DFT results

Q: What does TASK give for interstitial H near the interface of nitrided SiO2 on 4H-SiC(11-20) (5.3 Å into the 4H-SiC from interface 2, bonded to 1 C + 1 Si at charge +1, bonded to 4 Si at charge -1) (remark: one site in one model; a metastable level in HSE06; its depth differs with its charge; the same calculation in HSE06 missed its lab check)?
A: The trap energy E_T − E_V for the 0/-1 transition, with E_V of 4H-SiC is 0.74 eV.